[DFT-r2SCAN] cubic aluminium arsenide, Sn diffusing interstitially, path: the lowest for long-range travel, charge +2 (remark: a rival form or path lies close; not checked against measurements): lowest eigenvalue of the saddle-point elastic dipole tensor relative to the orientation-averaged ground state (positive for lattice expansion) = -8.2 eV, intermediate principal component of the activation elastic dipole, saddle point minus orientation-averaged ground state (positive if it expands the crystal) = 0.2 eV, ΔP_max, largest principal elastic dipole of the transition state after subtracting the orientation-averaged ground-state dipole (positive for dilatation of the crystal) = 8.0 eV
[DFT-HSE06] triclinic ordered GeSe₀.₇₅S₀.₂₅ (P1̄, no. 2), interstitial Li atom, atomically ordered alloy (remark: a lower state may be missing; this method missed its lab check): highest stable charge state = 1 e, lowest charge state that is stable = 0.00 e
[HSE06 on r²SCAN geometries] cubic carborundum (F4̄3m, no. 216), Si-site Be impurity at the Lomer edge dislocation with C core, Burgers vector 1/2⟨110⟩, line along ⟨110⟩, glide plane (001), core structure: 5/7 ring, one defect per 12.3 Å of line (remark: not checked against measurements; the crystal between the cell's cores is strongly sheared): ground-state charge of the core-segregated defect with E_F at the middle of the band gap = 0.00 e, most stable charge state in the bulk with the Fermi level at mid-gap = -1 e, charge transition level ε(+1/0) at the dislocation core, relative to the bulk VBM = 0.51 eV, charge transition level ε(0/-2) at the dislocation core, relative to the bulk VBM = 1.27 eV, charge transition level ε(0/-1) in the bulk, relative to the VBM = 0.25 eV, charge transition level ε(-1/-2) in the bulk, relative to the VBM = 1.24 eV
[DFT-r2SCAN] diamond (carbon), interstitial C paired with Ge at a substitutional site, charge -2, Cs symmetry, local vibrational mode: the 3rd highest of 5 found about its light atoms, mostly of atoms other than the defect's C (remark: the defect has a further local mode, which wasn't calculated): ω_harm = 1493 cm⁻¹, ω_harm (¹²C → ¹³C at one C 1.33 Å from defect C) = 1475 cm⁻¹
[rev-vdW-DF2] the reaction TiI* → Ti* + I* on Al-terminated γ-TiAl(110) precovered with 17.5 Al per nm², 1.37 nm² cell: Ti-I bond length in the transition state (breaking bond) = 4.14 Å, absolute value of the transition-state imaginary frequency, frozen slab = 26 cm⁻¹, transition-state net Bader charge of the adsorbate = -0.07 e, ZPE(TS) − ZPE(reactant state) = -0.01 eV
[HISS] sapphire (aluminium oxide), O-site C, overall spin moment 0 μB when the defect charge is +6, 1 μB when it is +5, metastable arrangement when it is +6 (remark: it has rearranged away from the named sites; one charge is never the lowest (negative U); the same atoms are lower as another defect; an unsure charge correction; such values missed their lab check): PL band width W(0 K) for electron capture by the +6 state = 0.85 eV
[RPBE-D3//r²SCAN+rVV10] hexafluorobutadiene adsorbed on aminated monoclinic HfO2(001), with 3.8 bridging NH2 and 3.8 bridging OH per nm², coverage 0.95 per nm², intact (remark: not checked against measurements; the surface is metastable, as it has a lower form; at best metastable, as a reacted form is lower in r2SCAN+rVV10): ΔE_ads (negative means binding) = -0.39 eV
[HSE06 on r²SCAN geometries] non-crystalline Ga-Zn oxide of metal composition Ga:Zn = 5:1, Ga atom (bonded to 5 O; 3.16 Å from the defect) at interstitial H (charge -1; as H on metal; nearest metals Ga at 1.6 Å, Ga at 2.7 Å, Ga at 3.2 Å, Ga at 3.2 Å and Zn at 3.4 Å) (remark: such values missed their lab check; a learned potential made the glass; usually not the lowest form at this charge; includes a lasting rearrangement of the glass): gallium-71 quadrupolar coupling C_Q = -16.2 MHz
[rev-vdW-DF2] bare RuO2(110), ordered monolayer of the phosphonic acid C18H39O3P (R-PO(OH)2 → RPO3H* + H*, R = octadecyl, H* on a surface anion), 3.4 molecules per nm², 2 per cell (remark: this kind of calculation missed its lab check; r2SCAN+rVV10's magnetism here may be an artefact; a proton has passed between the heads, so the equation gives their average form; without spin, though the layer may be magnetic): monolayer thickness d between the uppermost atoms of the uncoated substrate and of the molecules, neglecting H = 15.9 Å
[rev-vdW-DF2] clean Rh(111), band of the up-and-down vibration of H bonded to three Rh (one mode per cell) at the reacting site before the step C5H5* + H* → CpH (earlier: CpH dissociates at a bond to H), cell area 1.0 nm² (remark: such values missed their lab check in r2SCAN+rVV10): harmonic vibrational wavenumber ν̃ = 1104 cm⁻¹
[DFT-r2SCAN] non-crystalline In-Ga oxide of metal composition In:Ga = 1:2, Ga atom (with a share of the trapped electrons; neighbours O at 1.82, 1.88 and 1.90 Å; nearest metal In at 2.58 Å; 1.65 Å from the defect) at an O vacancy with one H 3.6 Å away (charge -1; as H on metal; the missing O was bonded to 1 In and 2 Ga; the metals nearest to the vacant site are In at 1.5 Å, Ga at 1.7 Å, In at 2.5 Å, Ga at 3.0 Å and Ga at 3.3 Å) (remark: such values missed their lab check; a learned potential made the glass; metals trap two of the electrons, and in HSE06 such forms are almost never as stable as charge +1): gallium-71 quadrupolar coupling C_Q = -21.7 MHz, η (EFG) = 0.30
[r²SCAN+rVV10] polar orthorhombic (Pca21) ZrO2 with Sr on 6.25% of the cation sites and compensating vacancies on 3.12% of the O sites, clamped to the polar phase's (111) plane at -2% biaxial strain, in its own lowest orientation, one quasi-random Zr30Sr2O62 cell: Bader charge of Sr (average) = 1.60 e, Bader charge of Zr (average) = 2.68 e, Bader charge of O (average) = -1.35 e
[DD-PBE0 on HSE06 geometries] ordered Hf₀.₅Zr₀.₅O₂ (Pc, no. 7), Hf-site Ta, polar orthorhombic phase, Hf and Zr in alternate (001) planes, charge -1, spin 1, about C1 symmetry, nucleus: O with 2 Zr at 2.12 to 2.25 Å, 1 Hf at 2.16 Å and 1 Ta at 2.17 Å, 2.17 Å from the atom with the most spin: ¹⁷O A_iso = 0.37 MHz, electron–nuclear dipolar coupling constant T for ¹⁷O (A∥ = A_iso + 2T) = 2.19 MHz, nuclear quadrupole coupling constant of ¹⁷O = -1.69 MHz, net spin within the atom's Voronoi cell = 0.078 electrons
[HSE06 ΔSCF on r²SCAN geometries] amorphous In-Zn oxide (In:Zn = 1:3), Zn atom (neighbours O at 2.04, 2.07, 2.09, 2.12 and 2.12 Å; nearest metal Zn at 2.99 Å), defect-free, quenched sample 7 (remark: not checked against measurements; a learned potential made the glass): Zn 2p core-level shift (CLS) from the mean Zn binding energy in the pristine film = -0.04 eV
[r²SCAN + one-dimensional multiphonon theory with HSE06 coupling] β-trisilicon tetranitride (P6₃/m, no. 176), N-site C paired with Si-site B, N sublattice position coordinated by 3 Si atoms, mean separation 1.73 Å, total spin magnetization 0 μB (charge state 0), 1 μB (charge state -1) (remark: other routes probably dominate; near or past the s-wave limit, so it only shows fast capture; such values missed their lab check badly, and real capture can be far faster): hole-capture cross section of the -1 charge state at 300 K, direct multiphonon process = 1.2e-13 cm²
[PBEsol + non-self-consistent spin-orbit coupling on rescaled r²SCAN geometries] hexagonal molybdenum monophosphide (P6̄m2, no. 187), free-standing (112̄0) nanofilm (thickness 1.13 nm), slab of 7 atomic layers, ordered N adlayer (5.6 atoms/nm²) on the top surface, 300 K, transport along [0001] (remark: not checked against measurements; functionals differ widely on its moments): ballistic conductance per unit width = 6.96 G₀/nm, area-normalized ballistic conductance = 0.480 ×10¹⁵ S/m², ballistic conductance per area normalized to the bulk value = 0.633, conductivity ratio σ/σ_bulk assuming equal, constant relaxation times = 0.231, ballistic conductance relative to the clean film along the same crystal direction = 1.11